LAK on r2SCAN geometries gives an O atom (bonded to 1 In, 2 Ga and 1 Zn at 1.91 to 2.34 Å) in amorphous In-Ga-Zn oxide (In:Ga:Zn = 1:3:2) (defect-free, quenched sample 4) (remark: such values missed their lab check; a learned potential made the glass; the sign means little, as η is near 1) a quadrupole coupling C_Q of ¹⁷O of -2.03 MHz.
HSE06 on r2SCAN geometries gives an O atom (bonded to 1 In, 1 Ga and 1 Zn; 3.13 Å from the defect) at an O vacancy (charge +2; the missing O was bonded to 2 Ga and 1 Zn; nearest metals Ga at 2.1 Å, Ga at 2.7 Å, Zn at 2.7 Å, Ga at 3.4 Å and Zn at 3.9 Å) in a-InGaZnO$_{4}$ model prepared by cooling at 270 K/ps (remark: such values missed their lab check; a learned potential made the glass) a quadrupole coupling C_Q of ¹⁷O of 4.78 MHz.
r²SCAN gives an O atom (bonded to 3 In and 1 Zn at 2.00 to 2.41 Å) in amorphous mixed oxide of indium, gallium and zinc in the atomic proportions 4:1:1 (defect-free, melt-quenched sample 3) (remark: such values missed their lab check; a learned potential made the glass) a quadrupole coupling C_Q of ¹⁷O of -0.93 MHz and a field-gradient asymmetry η of 0.73.
HSE06 on r2SCAN geometries gives an O atom (bonded to 1 In, 1 Ga and 2 Zn at 1.93 to 2.19 Å) in amorphous In-Ga-Zn oxide (In:Ga:Zn = 1:1:2) (defect-free, quenched sample 3) (remark: such values missed their lab check; a learned potential made the glass) a quadrupole coupling C_Q of ¹⁷O of 2.55 MHz.
r²SCAN gives an O atom (bonded to 1 In, 1 Ga and 1 Zn at 1.92 to 2.05 Å) in amorphous mixed oxide of indium, gallium and zinc in the atomic proportions 1:2:1 (defect-free, melt-quenched sample 3) (remark: such values missed their lab check; a learned potential made the glass) a quadrupole coupling C_Q of ¹⁷O of 4.05 MHz and a field-gradient asymmetry η of 0.45.
LAK on r2SCAN geometries gives an O atom (bonded to 1 Ga and 2 Zn; to 1 Ga and 3 Zn without the defect; 3.81 Å from the defect) at an O vacancy holding two H (charge 0; as two H on metals; the missing O was bonded to 1 In, 1 Ga and 2 Zn; nearest metals Ga at 1.8 Å, Zn at 1.8 Å, Zn at 2.5 Å, In at 2.9 Å and Zn at 3.5 Å) in amorphous mixed oxide of indium, gallium and zinc in the atomic proportions 1:3:6 (remark: such values missed their lab check; a learned potential made the glass; includes a lasting rearrangement of the glass) a quadrupole coupling C_Q of ¹⁷O of 5.52 MHz.
LAK on r2SCAN geometries predicts that an O atom (bonded to 2 Ga and 1 Zn at 1.85 to 1.96 Å) in amorphous Ga-Zn oxide (Ga:Zn = 2:1) (defect-free, quenched sample 2) (remark: such values missed their lab check; a learned potential made the glass) has a quadrupole coupling C_Q of ¹⁷O of 5.34 MHz.
LAK on r2SCAN geometries gives an O atom (bonded to 2 In and 2 Zn at 1.98 to 2.40 Å) in amorphous mixed oxide of indium, gallium and zinc in the atomic proportions 4:2:3 (defect-free, melt-quenched sample 4) (remark: such values missed their lab check; a learned potential made the glass) a quadrupole coupling C_Q of ¹⁷O of -2.03 MHz.